DFT results

Task: estimate the r2SCAN+rVV10 result for La2ZrSe5 [Pnma, No. 62].
Answer: ∂Eg/∂p -8.0 meV/GPa, calculated hydrostatic deformation potential of the gap (dE_g/dlnV) 0.55 eV, calculated logarithmic volume derivative of the minimum direct bandgap 0.55 eV and bulk modulus 68.2 GPa

Q: What does r2SCAN+rVV10 give for CaSb2S4 [C2, No. 5]?
A: The ∂Eg/∂p is -73.2 meV/GPa, the calculated hydrostatic deformation potential of the gap (dE_g/dlnV) is 2.09 eV, the calculated logarithmic volume derivative of the minimum direct bandgap is 2.10 eV and the bulk modulus is 28.6 GPa.

Task: estimate the r2SCAN result for KC3O5N4H [P-1].
Answer: ∂Eg/∂p -32.1 meV/GPa, calculated hydrostatic deformation potential of the gap (dE_g/dlnV) 0.55 eV, calculated logarithmic volume derivative of the minimum direct bandgap 0.55 eV and bulk modulus 17.1 GPa

Task: estimate the r2SCAN+rVV10 result for SrSn3Br8 [R-3m, No. 166].
Answer: ∂Eg/∂p -64.8 meV/GPa, calculated hydrostatic deformation potential of the gap (dE_g/dlnV) 1.03 eV, calculated logarithmic volume derivative of the minimum direct bandgap 2.35 eV and bulk modulus 16.0 GPa